Computed values

compound	space group	theory	result
monoclinic CePm₂SmN₄	P2/m	r2SCAN	atomic moment of Ce leaving out the 4f moments on Pm and Sm 0.42 μB
tetragonal NpTe₂	P4/nmm	r2SCAN+rVV10	6d-projected electron count per Np site in the occupied bands 2.1; 5f-projected electron count per Np site in the occupied bands 4.2; occupied Np 5f band center relative to the Fermi level -1.25 eV; 5s-projected electron count per Te site in the occupied bands 1.7; occupied Te 5s band center relative to the Fermi level -11.61 eV; 5p-projected electron count per Te site in the occupied bands 4.2